Computed values

r2SCAN with HSE06 band edges run on BaAl4O7 (No. 62), Ba-site Eu (Eu_Ba) finished: emission bandwidth at room temperature for electron capture by a center of charge +1 = 0.63 eV
r2SCAN with HSE06 band edges run on Ca2VO4Cl (Pbcm), Si on V's site (remark: further charges may be stable) finished: emission bandwidth at room temperature for electron capture by a center of charge 0 = 0.74 eV
r2SCAN with HSE06 band edges run on DyMoO4Cl (No. 12), Dy-site Zr (Zr_Dy) (remark: further charges may be stable) finished: FWHM at room temperature of the luminescence from hole capture by a centre of charge 0 = 0.72 eV
HSE run on ordered Mg0.125Zn0.875Se (No. 216), Mg-site Hf (Hf_Mg) (remark: further charges may be stable) finished: FWHM at room temperature of the luminescence from hole capture by a centre of charge +1 = 0.29 eV
r2SCAN with HSE06 band edges run on chalcopyrite Ga0.5Al0.5As, Ga vacancy (V_Ga) finished: FWHM at room temperature of the luminescence from hole capture by a centre of charge -3 = 0.23 eV
r2SCAN with HSE06 band edges run on ordered Ba0.25Sr0.75F2 (No. 221), Ba vacancy (V_Ba) (remark: further charges may be stable) finished: emission bandwidth at room temperature for electron capture by a center of charge -1 = 0.82 eV
r2SCAN+rVV10 with HSE06 band edges run on MgZnSe2 (Pna21), Zn vacancy (remark: further charges may be stable) finished: emission bandwidth at room temperature for electron capture by a center of charge -1 = 0.38 eV
r2SCAN+rVV10 with HSE06 band edges run on Rb2SrThS4 (No. 10), S-site F (F_S), Wyckoff site 2m, x = 0.26, y = 0, z = 0.7 (remark: further charges may be stable) finished: FWHM at room temperature of the luminescence from hole capture by a centre of charge 0 = 0.40 eV
r2SCAN with HSE06 band edges run on ordered Ga0.25Al0.75N (No. 6), N vacancy (V_N), Wyckoff site 1a, x = 0.88, y = 0, z = 0.34 (remark: further charges may be stable) finished: FWHM at room temperature of the luminescence from hole capture by a centre of charge 0 = 0.57 eV
r2SCAN with HSE06 band edges run on tetragonal strontium hafnium oxide, Hf-site Al (Al_Hf) (remark: further charges may be stable; The perfect crystal gains by a distortion that a defect or a carrier set off in another calculation, so it is probably unstable at 0 K, and these numbers are for the undistorted form) finished: emission bandwidth at room temperature for electron capture by a center of charge 0 = 0.68 eV
r2SCAN with HSE06 band edges run on Li7TaO6 (No. 146), Ta-on-Li antisite (Ta_Li), Wyckoff site 3a, x = 0, y = 0, z = 0 finished: FWHM at room temperature of the luminescence from hole capture by a centre of charge +3 = 0.76 eV
r2SCAN with HSE06 band edges run on ZnInGaO4 (R3m), Na on In's site (remark: further charges may be stable) finished: emission bandwidth at room temperature for electron capture by a center of charge -1 = 0.56 eV
r2SCAN with HSE06 band edges run on barium tungsten oxide (No. 14), O-site N (N_O), 4e Wyckoff site, (x, y, z) = (0.22, 0.73, 0.55) finished: emission bandwidth at room temperature for electron capture by a center of charge 0 = 0.72 eV
r2SCAN with HSE06 band edges run on HfZrO4 (P21), Sb on Zr's site finished: FWHM at room temperature of the luminescence from hole capture by a centre of charge -1 = 0.65 eV
r2SCAN with HSE06 band edges run on akimotoite (MgSiO3) (R-3), Li on Mg's site (remark: further charges may be stable) finished: emission bandwidth at room temperature for electron capture by a center of charge 0 = 0.85 eV
r2SCAN with HSE06 band edges run on Sr6CaZr(BO3)6 (No. 148), Ca-site La (La_Ca) (remark: further charges may be stable) finished: FWHM at room temperature of the luminescence from hole capture by a centre of charge 0 = 0.78 eV